In1 Ru2 Y2 (P4/mbm) by DFT-r2SCAN => density of states at the Fermi level 0.57 per eV per atom